Simulation summary

We ran ωB97M-V/C-PCM//B3LYP-D4 on the aqueous cleavage of the Ge-Ge bond of GeH2-Ge on an edge of a ten-atom cage cut from germanium and capped with H, as on a (100) face (a cluster model of germanium) by OH⁻ (direct reaction in 1 M etchant without forming an adduct, 3 extra explicit solvent waters) (remark: this method missed its lab check; the change with temperature is unreliable; ωB97M-V's barriers for Ge and SiGe are far above those from measured etch rates) and found that its log10 of the reaction rate per bond in 1/s from the Eyring equation at 80 °C with 1 M etchant is -4.3.
When H3O⁺-promoted hydrolysis in water of the Zr-O bond in ZrF3-OSi(OH)3, a cluster model of zirconium silicate (3 extra explicit H2O, [etchant] = 1 M, hydrolysis pathway) is calculated with r²SCAN-D4/SMD//B3LYP-D4 (remark: this method missed its lab check; the change with temperature is unreliable; B3LYP-D4 and ωB97M-V disagree, so the saddle may be misplaced; the metal has fewer neighbors than in many solids, so may react far more easily than its film; the metal may hold too few waters; ωB97M-V's barriers on metals are below measured ones; forms with a further bridge, which can be much lower, were left out), the log10 of the reaction rate per bond in 1/s from the Eyring equation at 80 °C with 1 M etchant is 10.8 and the log10 of the reaction rate per bond in 1/s from the Eyring equation at 160 °C with 1 M etchant is 11.2.
We ran LC-ωPBE-D3(BJ)/SMD//B3LYP-D4 on the aqueous cleavage of the Si-N bond of Si(OSi(OH)3)(OH)2-NHSiH3 (a cluster model of nitride with silica on it) by H2PO4⁻ (associative pathway, 3 additional explicit waters, etchant concentration 1 mol/L) (remark: this method missed its lab check; the change with temperature is unreliable; ωB97M-V's Si-N barriers are far below those from measured etch rates) and found that its log10 of the reaction rate per bond in 1/s from the Eyring equation at 80 °C with 1 M etchant is 5.5 and its log10 of the reaction rate per bond in 1/s from the Eyring equation at 160 °C with 1 M etchant is 4.5.
We ran LC-ωPBE-D3(BJ)/SMD//B3LYP-D4 on the attack of HF2⁻, accompanied by NH4⁺, that cleaves the Ge–Si bond of GeH2(OH)-SiH3 (a molecular model of SiGe) in water (direct reaction with 1 M pre-associated etchant without forming an adduct, 3 extra explicit solvent waters) (remark: this method missed its lab check; the change with temperature is unreliable; ωB97M-V's barriers for Ge and SiGe are far above those from measured etch rates) and found that its common logarithm of the transition-state theory (TST) rate per bond per second with 1 molar pre-associated etchant at 80 °C is -12.6.